First-principles data

At the HSE06+D3 level, a sheet of InGa3TeSe3 [Cm] (2 layers) shows a cleavage energy Ecl of 0.18 J m⁻². According to r2SCAN+D3(BJ), a nanosheet of Zr2TiSe3Te3 [Cm] (2L) has a cleavage energy Ecl of 0.38 J m⁻². At the DFT-LDA level, a nanosheet of MnS2 [R-3m] (4L) shows a cleavage energy Ecl of 0.12 J m⁻². At the rVV10 level, a nanosheet of La2PbI2 [P-3m1] (thickness 1 layer) shows a cleavage energy Ecl of 0.26 J m⁻². At the rVV10 level, a nanosheet of TeSe2 [R-3m] (3L) shows a cleavage energy Ecl of 0.46 J m⁻². At the r2SCAN+D3(BJ) level, a nanosheet of SnPtS3Se [Cm] (3L) shows a cleavage energy Ecl of 0.37 J m⁻². According to rVV10, a nanosheet of VSe2 [P-6m2] (thickness 1 layer) has a cleavage energy Ecl of 0.44 J m⁻². At the rVV10 level, a nanosheet of CoSeBr [Pmmn] (thickness 1 layer) shows a cleavage energy Ecl of 0.37 J m⁻². At the r2SCAN+D3(BJ) level, a nanosheet of HfTe [P4/nmm] (thickness 1 layer) shows a cleavage energy Ecl of 0.59 J m⁻². According to PET-MAD-S 1.6+D3(BJ) (machine-learned potential), a nanosheet of CuAlTe2 [Pm] (3L) has a cleavage energy Ecl of 0.30 J m⁻². According to r2SCAN+D3(BJ), a nanosheet of TiCl2 [Fmm2] (4L) has a cleavage energy Ecl of 0.32 J m⁻². According to r2SCAN+D3(BJ), a nanosheet of PdF4 [Cmce] (3L) has a cleavage energy Ecl of 0.30 J m⁻². At the optB88-vdW level, a nanosheet of HfSbSe4 [C2/m] (thickness 1 layer) shows a cleavage energy Ecl of 0.36 J m⁻². According to HSE06+D3, a nanosheet of Ga2Te5 [Cmc21] (2L) has a cleavage energy Ecl of 0.23 J m⁻². At the HSE06+D3 level, a sheet of HgB2C8N8 [P-3m1] (1 layer) shows a cleavage energy Ecl of 0.31 J m⁻². At the PET-OMAD-S+D3(BJ) (machine-learned potential) level, a nanosheet of AuAlClBr3 [P1] (2L) shows a cleavage energy Ecl of 0.30 J m⁻². At the rVV10 level, a nanosheet of TaWMo3S10 [Cm] (2L) shows a cleavage energy Ecl of 0.51 J m⁻². According to HSE06+D3, a sheet of Sr2ZnO2I2 [I4/mmm] (2 layers) has a cleavage energy Ecl of 0.18 J m⁻². According to r2SCAN+D3(BJ), a nanosheet of ThBrCl [P21/m] (2L) has a cleavage energy Ecl of 0.26 J m⁻². According to PET-OMAD-S+D3(BJ) (machine-learned potential), a nanosheet of ordered WS1.5Se0.5 [P21/m] (2L) has a cleavage energy Ecl of 0.91 J m⁻². According to r2SCAN+D3(BJ), a nanosheet of TiMoS4 [Cm] (2L) has a cleavage energy Ecl of 0.46 J m⁻². At the r2SCAN+D3(BJ) level, a nanosheet of LaI3 [Cmcm] (thickness 1 layer) shows a cleavage energy Ecl of 0.23 J m⁻². According to rev-vdW-DF2, a nanosheet of Sn4PtS10 [C2/m] (thickness 1 layer) has a cleavage energy Ecl of 0.29 J m⁻². At the r2SCAN+D3(BJ)+SOC level, a nanosheet of ordered BiSbS1.5Te1.5 [Pm] (thickness 1 layer) shows a cleavage energy Ecl of 0.29 J m⁻². At the rVV10 level, a sheet of ZrReSe4 [C2/m] (2 layers) (remark: doubtful: the cells may differ in a second way, such as a distortion that only some of them made, so their differences needn't come from the stated change) shows a cleavage energy Ecl of 0.45 J m⁻². At the HSE06+D3 level, a nanosheet of ordered MoSe0.5S1.5 [Pm] (3L) shows a cleavage energy Ecl of 0.38 J m⁻². At the r2SCAN+rVV10 level, a nanosheet of BaPb2C2O6F2 [R-3m] (3L) shows a cleavage energy Ecl of 0.51 J m⁻². According to r2SCAN+D3(BJ), a nanosheet of Sb2OSSe [C2/m] (thickness 1 layer) has a cleavage energy Ecl of 0.41 J m⁻². According to rVV10, a nanosheet of MoTe2 [P-6m2] (thickness 1 layer) has a cleavage energy Ecl of 0.41 J m⁻². At the DFT-LDA level, a nanosheet of ordered SnTe0.25S1.75 [P3m1] (2L) shows a cleavage energy Ecl of 0.24 J m⁻². At the rVV10 level, a sheet of CrSeBr [P3m1] (2 layers) shows a cleavage energy Ecl of 0.37 J m⁻². At the rVV10 level, a nanosheet of ordered Hf0.6Zr0.4S1.8Te0.2 [Cm] (2L) shows a cleavage energy Ecl of 0.35 J m⁻².